{"formula": "Sr₃Au₄Cu₂", "sg": "C2/m", "case": "(110)-oriented surface, d_slab = 8.3 Å", "xc": "DFT (PBEsol)", "WF [eV]": 3.14}
{"formula": "Au₃Ag₈", "case": "thin (100)-oriented layer, ~9 Å slab cut parallel to the {510} planes of the cubic parent structure", "xc": "DFT (PBEsol)", "WF [eV]": 4.40}
{"formula": "Cs₂Te₃", "sg": "Immm", "case": "(100)-oriented surface, d_slab = 6.6 Å", "xc": "TASK", "WF [eV]": 3.52}
{"formula": "Pd₆Ag₂B", "sg": "Fm3̄m", "case": "(111)-oriented surface, d_slab = 13.9 Å", "xc": "DFT (PBEsol)", "WF [eV]": 5.02}
{"formula": "As₃Se₄", "sg": "R3̄m", "case": "two-dimensional (2D) nanosheet, 2-layer stack", "xc": "r2SCAN+rVV10", "WF [eV]": 4.53}
{"formula": "Mg3La3PdAu2", "sg": "P-62m", "case": "(10-10) surface, 6.7 Å film", "xc": "HSE06 hybrid DFT", "WF [eV]": 2.74}
{"formula": "MnFe₂Ni₂", "sg": "P4/mmm", "case": "(110)-oriented surface, d_slab = 5.2 Å", "xc": "r2SCAN meta-GGA", "WF [eV]": 4.45}
{"formula": "Ni₂AgCuIn₈", "sg": "P422", "case": "(110)-oriented surface, d_slab = 13.9 Å", "xc": "DFT (PBEsol)", "WF [eV]": 4.46}
{"formula": "LaBi₂Sb₂", "sg": "Cmcm", "case": "(110)-oriented surface, d_slab = 8.8 Å", "xc": "DFT-LDA", "WF [eV]": 3.95}
{"formula": "RuCuAl4", "sg": "P4/nbm", "case": "(100) surface, 11.9 Å film", "xc": "rev-vdW-DF2", "WF [eV]": 4.42}
{"formula": "BaAg₂Al₂", "sg": "P4/nmm", "case": "(100)-oriented surface, d_slab = 4.6 Å", "xc": "WC", "WF [eV]": 2.50}
{"formula": "Mg₃YZn₃", "sg": "P6₃/m", "case": "(0001)-oriented surface, d_slab = 11.4 Å", "xc": "HSE06 hybrid DFT", "WF [eV]": 3.78}
{"formula": "TaPdNiTe₃", "sg": "P2₁/m", "case": "two-dimensional (2D) nanosheet, 1-layer slab", "xc": "DFT-LDA", "WF [eV]": 4.70}
{"formula": "Ti₅AlPb₂", "sg": "I4/mcm", "case": "(101)-oriented surface, d_slab = 6.9 Å", "xc": "HSE06 hybrid DFT", "WF [eV]": 3.71}
{"formula": "ScGaAl", "case": "thin (001)-oriented layer, thickness ≈ 8 Å, indices referred to the ordered cell, In substituted for the outermost Ga", "xc": "DFT-LDA", "WF [eV]": 3.53}
{"formula": "Nb₄W₃Mo₂", "sg": "P3̄m1", "case": "(101̄0)-oriented surface, d_slab = 11.7 Å", "xc": "DFT (PBEsol)", "WF [eV]": 4.03}